Computed values

[G0W0@ωB97X-D3(BJ)//ωB97X-D3(BJ)] gaseous AsMe2(OtBu), name: (tert-butoxy)dimethylarsine (remark: not checked against measurements): E_B of occupied level 15 (numbered from the HOMO, degenerate levels grouped) = 22.3 eV, E_B of occupied level 16 (numbered from the HOMO, degenerate levels grouped) = 23.2 eV, E_B of occupied level 17 (numbered from the HOMO, degenerate levels grouped) = 24.8 eV, E_B of occupied level 18 (numbered from the HOMO, degenerate levels grouped) = 30.2 eV